Computed values

1. clean (1̄11)-oriented monoclinic ZrO₂ surface, N atom (in C2H6N; bonded to 2 C, and to Zr of the surface; N-C 1.44 to 1.45 Å, N-surface Zr 2.09 Å) of the adsorbed product of the step Hf(NMe2)3* → Hf(NMe2)2* + NMe2* (earlier: Hf(NMe2)4 dissociates at its bond to NMe2), adsorbate coverage of 0.75 per nm²: r2SCAN ΔSCF on r2SCAN+rVV10 geometries (remark: its lab check passed, but had no case like this; the product may have lower forms) core-level N 1s binding energy (from the vacuum level of the adsorbate-free surface, calibrated to one measured line) 402.06 eV
2. amorphous SiO₂ with 4.1 OH groups/nm², N atom (in C2H6NZr; bonded to 2 C and Zr) of the adsorbed product of the step O-H* + (O)2Zr(NMe2)2* → (O)3Zr(NMe2)* + HNMe2 (earlier: Zr(NMe2)4 binds at O-H and loses NMe2 as HNMe2, then the grafted group loses NMe2 as HNMe2 to another O-H), adsorbate coverage of 0.69 per nm²: PBEsol ΔSCF on r2SCAN+rVV10 geometries (remark: its lab check passed, but had no case like this; one small patch, and a learned potential made the glass; the surface is metastable, as it has a lower form; the product may have lower forms) core-level N 1s binding energy (from the vacuum level of the adsorbate-free surface, calibrated to one measured line) 404.06 eV
3. F-terminated m-HfO₂(1̄11) (18.3 F nm⁻²), N atom (bonded to 2 C and Ta; N-C 1.45 to 1.46 Å, N-Ta 1.94 Å; one of 2 alike) of intact adsorbed Ta(NMe2)5, adsorbate coverage of 0.76 per nm²: PBEsol ΔSCF on r2SCAN+rVV10 geometries (remark: its lab check passed, but had no case like this; the surface is metastable, as it has a lower form; a bond of the surface opens) core-level N 1s binding energy (from the vacuum level of the adsorbate-free surface, calibrated to one measured line) 406.55 eV
4. hydroxylated anatase TiO2(001), with 4.7 terminal OH per nm², N atom (bonded to 3 Si, and to Ti of the surface) of intact adsorbed trisilylamine, coverage 0.78 per nm²: PBEsol ΔSCF on r2SCAN+rVV10 geometries (remark: its lab check passed, but had no case like this; the real surface's full reconstruction is left out) core-level N 1s binding energy (from the vacuum level of the adsorbate-free surface, calibrated to one measured line) 403.19 eV
5. bare GaAs(110), N atom (in H3N2; bonded to 2 H and N, and to Ga of the surface) of the adsorbed product of the step N2H4 → NHNH2* + H* (N2H4 dissociates at a bond to H), coverage 0.74 per nm²: r2SCAN ΔSCF on r2SCAN+rVV10 geometries (remark: its lab check passed, but had no case like this; the product may have lower forms) core-level N 1s binding energy (from the vacuum level of the adsorbate-free surface, calibrated to one measured line) 405.29 eV
6. pristine W(110), N atom (in C2H6N; bonded to 2 C, and to 2 W of the surface) of the adsorbed product of the step Ta(NMe2)5 → Ta(NMe2)4* + NMe2*, adsorbate coverage of 0.88 per nm²: PBEsol ΔSCF on r2SCAN+rVV10 geometries (remark: its lab check passed, but had no case like this; the product may have lower forms) core-level N 1s binding energy (from the Fermi level, calibrated to one measured line) 398.96 eV
7. (101̄0) surface of GaN with one NH₂ group bound to each outermost gallium atom and one hydrogen atom to each outermost nitrogen atom, surface N atom (bonded to 2 H, and to O of the adsorbate; accepting an H bond from N, donating an H bond to N; 0.5 Å above the adsorbate-free surface's top heavy atom) beside reacted atomic O (turned into H2NO (with NH2 from the slab, on Ga)), adsorbate coverage of 1.01 per nm²: r2SCAN ΔSCF on r2SCAN+rVV10 geometries (remark: its lab check passed, but had no case like this; other products may be lower) core-level N 1s binding energy (from the vacuum level of the adsorbate-free surface, calibrated to one measured line) 404.24 eV, core-level N 1s binding-energy shift (relative to the substrate's own line) 3.17 eV, initial-state part of the N 1s shift (relative to the substrate's own line) 1.35 eV, final-state (screening) part of the N 1s shift (relative to the substrate's own line) 1.82 eV
8. bare w-ZnO(101̄0), N atom (in H3N2; bonded to H and N, and to Zn of the surface) of the adsorbed product of the step N2H4 → NHNH2* + H* (N2H4 dissociates at a bond to H), adsorbate coverage of 0.75 per nm²: HSE06 ΔSCF on r2SCAN+rVV10 geometries (remark: the product may have lower forms) core-level N 1s binding energy (from the vacuum level of the adsorbate-free surface, calibrated to one measured line) 403.40 eV